Simulation summary

According to HSE06 hybrid DFT, a Cd substitutional on Zr in monoclinic zirconium oxide (charge -1, spin 1/2, about C1 symmetry, nucleus: Zr with 7 O at 1.99 to 2.32 Å, 4.71 Å from the atom with the most spin) (remark: this charge is never the stable one) has an e²qQ/h (⁹¹Zr) of -18.8 MHz, a quadrupolar asymmetry parameter η$_{Q}$ of 0.84, a Voronoi spin population of the atom of 0.002 electrons, a net s-electron spin within the atom's projector augmented-wave sphere of 0.001 electrons, a site-projected net spin of p character (PAW sphere) of 0.001 electrons and an integrated d spin density inside the atomic PAW sphere of 0.001 electrons.